DFT results

According to r2SCAN shifted to the HSE06 gap, BaPdO2 [Cmcm] has a n_∞ of 2.06, an ε_inf of 4.24, a refractive index at a wavelength of 589 nm of 2.13, a double refraction at long wavelengths of 0.208, a birefringence (λ = 589 nm) of 0.237 and an Abbe number of 22.
According to DFT (r2SCAN), Li9CrN5 [P-1] has a m_e* at 2° from the (010) plane normal of 5.2 m₀, a CB effective mass m_e* at 13° from the a* direction of 6.3 m₀ and an effective electron mass at 2° to the c direction of 8.8 m₀.
At the r2SCAN+U level, MnSb3(PO4)6 [P1] shows an elastic constant C44 of 50.1 GPa, an elastic constant C55 of 34.9 GPa, an elastic constant C66 of 41.3 GPa, an elastic constant C14 of 15.4 GPa, an elastic constant C15 of 6.3 GPa and an elastic constant C16 of 8.6 GPa.
According to hybrid DFT (HSE06), Na4ZnFeO6 [C2] has a largest absolute integrated magnetization in any Fe atomic sphere of 2.75 μB, a largest absolute integrated magnetization in any O atomic sphere of 0.31 μB and a largest absolute integrated magnetization in any Zn atomic sphere of 0.11 μB.